Computed values

Compound & Symmetry & System & Method & Remark & Result \\
\hline
tetragonal ordered CdS$_{0.4}$Se$_{0.2}$Te$_{0.4}$ & I$\bar{4}$m2 & - & r2SCAN+SOC & doubtful: it includes the strain energy of another functional's geometry & ΔE$_{f}$ -0.68 eV per atom \\
OsAlCl6 & R-3m & on the lattice of OsTlCl6 & r2SCAN & - & magnetization M 0.12 μ_B/atom \\
tetragonal V$_{3}$Ta$_{2}$WC$_{6}$ & P4mm & - & HSE06 & - & theoretical bandgap energy 0.00 eV \\
trigonal ScGaAlN$_{3}$ & P3m1 & (0001) biaxial strain, ε$_{∥}$ = +1.5%, ε$_{⊥}$ = 0 & HSE06 & - & theoretical bandgap energy 2.54 eV \\